| crystal | space group | functional | calculated band gap [eV] |
|---|---|---|---|
| Al1 Rb2 Sb2 Tl1 | No. 72 | HSE06 | 0.36 |
| SrFeCmHfO6 | No. 216 | HSE06 | 3.73 |
| VO(H2PO2)2·H2O | No. 15 | HSE06 | 4.29 |
| C12H12IN3O | No. 2 | HSE06 | 3.69 |
| Nb1 O4 Rb4 | No. 82 | HSE06 | 0.00 |
| ordered Cs0.375Rb0.125K0.5Cl | No. 166 | r2SCAN+rVV10 | 5.51 |
| SrZrSb2 | R-3m | HSE06 | 0.00 |
| Cu1 F6 Pt1 | No. 2 | HSE06 | 3.22 |
| Ba1 H9 Re1 | No. 63 | HSE06 | 5.10 |
| Cl3 Ga1 Pb1 | No. 12 | HSE06 | 3.66 |
| C5H7CdCl2NO2 | P212121 | HSE06 | 4.59 |
| Cs3 H9 Mg2 Sr1 | No. 164 | r²SCAN | 3.52 |
| Al1 B6 Bi1 O18 Sr6 | No. 148 | HSE06 | 5.56 |
| HgSeCl | P-1 | HSE06 | 1.37 |
| N4 Y3 Zr2 | No. 164 | HSE06 | 0.00 |
| C34H24N6O10Zn2 | No. 2 | HSE06 | 3.51 |
| CuSc2SbO6 | R3 | HSE06 | 2.56 |
| Co1 Ga1 Rh2 Sc4 | No. 166 | r²SCAN | 0.00 |
| Sr4HgF10 | I4/m | r²SCAN | 4.30 |
| barite-type CsClO4 | - | r²SCAN | 6.58 |
| C10H4I2O3 | P-1 | HSE06 | 3.03 |
| Pb1 Po4 Sn3 | No. 65 | HSE06 | 0.00 |
| Sr3O2(PO4) | Cmc21 | r²SCAN | 1.52 |
| Au5 Ni3 | No. 65 | r²SCAN | 0.00 |